First-principles data

With r²SCAN+rVV10//rev-vdW-DF2, we obtain for cyclo[C(CHCH)CHCHCHCHCH]* + * → cyclo[C(CHC)CHCHCHCHCH]* + H* over Ru(10-11) (remark: not checked against measurements) a ΔE_rxn (species adsorbed separately) of -0.52 eV. Calculations on an O atom (neighbours Zn at 1.95 Å (which has 4 O), Zn at 1.96 Å (4 O), Zn at 2.06 Å (5 O), In at 2.08 Å (3 O); 4.86 Å from the defect) at an O vacancy holding one H (charge 0; as H on metal; the missing O was bonded to 3 Zn; nearest metals Zn at 1.6 Å, Zn at 1.7 Å, Zn at 2.8 Å, Zn at 3.1 Å and In at 3.2 Å) in a-InZnO (In:Zn = 1:2) with r2SCAN (remark: a learned potential made the glass; this form is never the stable one in HSE06) yield a spin-up minus spin-down s-electron count in the atomic PAW sphere of 0.004 electrons and a spin-up minus spin-down p occupancy of the atom's PAW sphere of 0.069 electrons. With rev-vdW-DF2, we obtain for Sn(NEtMe)4 adsorbed on bare Cu(111) (coverage 0.67 × 10¹⁴ cm⁻², molecular state) (remark: partly dissociated, with a bond stretched by over 18%; at best metastable, as a reacted form is lower in r2SCAN+rVV10) a closest bonding distance of adsorbate N to surface Cu of 2.02 Å. With PBEsol, we obtain for polar orthorhombic (Pca21) HfO2 with Ba on 3.12% of the cation sites and compensating vacancies on 1.56% of the O sites ((001) film, +1% biaxial strain, one Hf31BaO63 SQS) (remark: not checked against measurements) an average low-frequency dielectric constant at constant strain of 23.9, a κ along the surface normal of the film (static, fixed strain) of 24.2, a mean high-frequency relative permittivity of 5.11, a clamped static relative permittivity along a (long axis) of 21.4, a clamped static relative permittivity along b of 26.0 and a static dielectric constant parallel to the polarization axis c at constant strain of 24.2. With r²SCAN+rVV10, we obtain for TDMAH adsorbed on clean Al(111) (coverage 0.91 × 10¹⁴ cm⁻², molecular state) a ΔΦ of -1.29 eV. Calculations on the γ-line for a rigid shift of 1/6[11-2] on the (111) plane of aluminum antimonide (F-43m) (glide set, electron-doped to 10×10²⁰ e⁻/cm³) with HSE06 on r²SCAN geometries (remark: not checked against measurements) yield an unstable stacking fault energy γ_usf with relaxation only normal to the slip plane of 1103 mJ/m² and a γ-surface energy at the full slip vector, atoms relaxed only perpendicular to the slip plane of 17.3 mJ/m². With HSE06 on r²SCAN geometries, we obtain for a Zn atom (bonded to 4 O; 2.81 Å from the defect) at an O vacancy holding one H (charge -1; as H on metal; the missing O was bonded to 4 Zn; nearest metals Zn at 1.9 Å, Zn at 2.1 Å, Zn at 2.1 Å, Zn at 2.8 Å and Zn at 3.0 Å) in a-InGaZnO (In:Ga:Zn = 1:1:4) (remark: such values missed their lab check; a learned potential made the glass; it may ionize in a larger cell; metals trap two of the electrons, and in HSE06 such forms are almost never as stable as charge +1) a zinc-67 quadrupolar coupling C_Q of 20.4 MHz. Calculations on the reaction Ru(EtCp)2 → C14H17Ru* + H* (by C-H scission, with the H going to the surface's N; Ru(EtCp)2 = bis(ethylcyclopentadienyl)ruthenium) on pristine (100) surface of TiN (in-plane cell area 1.16 nm²) with r²SCAN+rVV10 yield a length of the new H-N bond in the product of 1.04 Å. Calculations on antipolar orthorhombic (Pbca) HfO2 with In on 3.12% of the cation sites and Nb on 3.12% of the cation sites (stress-free, one quasi-random Hf30InNbO64 cell) with r²SCAN+rVV10 (remark: not checked against measurements) yield a relative energy with respect to the ferroelectric Pca2_1 phase of -19.7 meV per formula unit. With HISS + transition-state theory with r²SCAN prefactors, we obtain for hydrogen interstitial defect in amorphous In-Ga-Zn oxide of metal composition In:Ga:Zn = 2:1:3 (simulation cell of 162 atoms, sample ID 7) (remark: a learned potential made the glass; the activation energy is too high, to judge by measurements; the highest saddle's energy is only estimated) an Ea from an Arrhenius fit of the defect diffusivity over 100–400 °C, charge state +1 of 1.28 eV and a log10 of the Arrhenius prefactor of the diffusivity in cm²/s for charge +1 between 100 and 400 °C of -1.5. With r²SCAN+rVV10, we obtain for Ag adatom on freestanding N-doped divacancy graphene with 4 N atoms substituted at the vacancy edge (relaxed adsorption geometry) a Bader partial charge of silver of 0.66 e and a distance of closest approach between Ag and N atoms of 2.29 Å. With r2SCAN, we obtain for B substituting for Si adjacent to B substituting for Si (B(Si)–B(Si)) in α-quartz silica (P3221) (charge -1, C1 symmetry, local vibrational mode: the highest of 3, in a phonon gap) an angle between the c axis and the displacement of the defect B atom with the shorter nearest-O distance of 68 degrees. Calculations on Ag substituting for Ga (Ag(Ga)) in IGZO (P2/m) (Ga and Zn ordered in rows, charge -1, spin 1/2, about Cs symmetry, nucleus: O with 1 Ga at 1.82 Å, 2 Zn at 1.92 to 2.13 Å and 1 Ag at 2.22 Å, 2.22 Å from the atom with the most spin, mean of 2 alike) with DD-PBE0 on HSE06 geometries (remark: the sign means little, as η is near 1) yield an e²qQ/h for ¹⁷O of 3.04 MHz. With r²SCAN+rVV10 on rescaled rev-vdW-DF2 geometries, we obtain for Ta in place of one Ni atom 3.8 Å below the Si-terminated NiSi2(111) surface (remark: the same calculation in rev-vdW-DF2 missed its lab check on pure metals; a whole plane shifted sideways, so it may depend on the slab's size) a substitution energy ΔE_sub (Ta source: solid Ta, Ni sink: bulk ferromagnetic Ni) of 3.14 eV. With r²SCAN with HSE06 band edges + a hydrogenic model with r²SCAN's band mass, we obtain for interstitial B in anatase TiO2 (I41/amd) (remark: a lower state may be missing; the host's gap is unsure) an E(+3/+2) - E_VBM of 3.59 eV, an E_CBM - E(+3/+2) of 0.04 eV, an E(+2/+1) - E_VBM of 3.62 eV, an E_CBM - E(+2/+1) of 0.02 eV, an E(+1/0) - E_VBM of 3.63 eV and an E_CBM - E(+1/0) of 0.00 eV. Calculations on the intermediate in the aqueous cleavage of the Si-C bond of Si(OH)3-CH3 (a cluster model of a low-k organosilicate) by HF2⁻ (3 further explicit waters, etchant at 1 mol/L, associative path; at this point: adduct) with B3LYP-D4/C-PCM yield an internuclear distance of the scissile Si–C bond to the leaving group of 1.870 Å, a new-bond length d(Si–F) of 1.785 Å and an angle subtended at the central atom by the added group and the leaving group of 92 degrees.